Computed values

formula, symmetry, case, theory, remark, result
Ba6PdN, C2/m, "neutral H interstitial, 32-atom cell, from the pure elements", PBEsol, -, E_f -0.72 eV
Pt2S7Sn2Te, "Cm, No. 8", "neutral missing S atom (v(S)) (site 1 of 5), simulation box of 24 atoms", HSE06, -, calculated maximum gap around the Fermi energy 0.955 eV; calculated gap between the highest occupied and lowest unoccupied levels 0.955 eV
MgSSeZn, "Cm, No. 8", -, r²SCAN, -, calculated maximum gap around the Fermi energy 2.496 eV; calculated gap between the highest occupied and lowest unoccupied levels 2.496 eV
Pd9Ag2Sn, P4/mmm, -, PBEsol+DMFT, -, largest screened d-shell local moment in the paramagnetic phase 0.086 Bohr magnetons; instantaneous d-shell moment (maximum over sites) 0.687 Bohr magnetons
AsB2Ir5Mg2, "P4/mbm, No. 127", "neutral Mg-on-Ir antisite (Mg(Ir)) (14-fold site), simulation box of 40 atoms", HSE06, -, density of electronic states g(E) within roughly 0.4 eV on either side of the Fermi level 0.207 states/eV per atom
CuI, -, "neutral I-on-Cu antisite (I(Cu)) in a sheet, simulation box of 36 atoms", PBEsol, "doubtful: the moment doesn't fit the electron count, so bands are partly filled on this k-mesh", calculated maximum gap around the Fermi energy 1.883 eV; calculated gap between the highest occupied and lowest unoccupied levels 0.000 eV
(110) AgPd2W surface, "P4/mmm, No. 123", t_film = 7.9 Å, PBEsol, -, density of electronic states g(E) within roughly 0.2 eV on either side of the Fermi level 0.588 states/eV per atom
(100) FePd8 surface, "I4/mmm, No. 139", t_film = 8.2 Å, HSE06, -, density of electronic states g(E) within roughly 0.2 eV on either side of the Fermi level 0.389 states/eV per atom; spin polarization near E_F -43.64 %; largest atomic spin magnetic moment 3.876 Bohr magnetons
AlIrMgRh, "F-43m, No. 216", -, r²SCAN, -, length of lattice vector a 6.051 Å
Rh3SiY2, "P63/mmc, No. 194", "neutral Rh-on-Y antisite (Rh(Y)), simulation box of 36 atoms", r²SCAN+SOC, -, density of electronic states g(E) within roughly 0.4 eV on either side of the Fermi level 0.554 states/eV per atom
Cu2Lu2O5, "C2/m, No. 12", -, HSE06, -, calculated electronic band gap 0.00 eV
V3Pd6Cu2Ag, Cmmm, -, BEEF-vdW, -, "density of electronic states g(E) within roughly 0.4 eV on either side of the Fermi level 0.931 states/eV per atom; energy of mixing ΔE_mix (reference states: VPd2Ag and VPd2Cu, both in space group P4/mmm) 13.16 meV per atom"
MoPd2, "Cmcm, No. 63", -, PBEsol, -, E_f -0.14 eV per atom
Mn2S6Ta, "C2/m, No. 12", "nanosheet, 1 monolayer", r²SCAN, doubtful: it includes the strain energy of another functional's geometry, E_f -0.91 eV per atom
MoNi3P3W2, "Amm2, No. 38", -, r²SCAN, -, calculated electronic band gap 0.00 eV
Al3N2P, "Cm, No. 8", "neutral missing Al atom (v(Al)) (site 2 of 6), simulation box of 36 atoms", r²SCAN, -, mean radial displacement of the defect's first coordination shell (positive outward) 0.183 Å; displacement d_max of the most displaced host atom 0.380 Å
Ti3NbN4, Pm-3m, "Zr substituting for Ti, 1 in 12", HSE06, -, density of electronic states g(E) within roughly 0.4 eV on either side of the Fermi level 0.321 states/eV per atom
PbFCl-type CaClH, "P4/nmm, No. 129", "Br atom occupying a Cl lattice site (Br(Cl)), 1-in-16 replacement", PBEsol, -, substitution energy E_sub 0.51 eV
ZrSnTe4, P2/m, "sheet, 1 layer", r²SCAN+D3(BJ)-ATM, doubtful, density of electronic states g(E) within roughly 0.2 eV on either side of the Fermi level 0.252 states/eV per atom
Ga2LaSc2, "I4/mmm, No. 139", "neutral Ga-on-La antisite (Ga(La)), simulation box of 25 atoms", r²SCAN, -, mean radial displacement of the defect's first coordination shell (positive outward) 0.007 Å; displacement d_max of the most displaced host atom 0.103 Å
(11-20) CdSe2Te3Zn4 surface, "R3m, No. 160", t_film = 8.4 Å, LDA, -, IP 5.51 eV
(100) CdC4N2H4Cl2 surface, "C2/m, No. 12", t_film = 17.3 Å, r²SCAN, -, IP 6.74 eV
Al3CuRh4, "Pmmm, No. 47", "Ni atom occupying a Cu lattice site (Ni(Cu)), 1-in-4 replacement", r²SCAN+rVV10, -, density of electronic states g(E) within roughly 0.4 eV on either side of the Fermi level 0.424 states/eV per atom
BaZnO2, Pna21, "(110) surface, 9.6 Å film", MS0, -, electron affinity 0.98 eV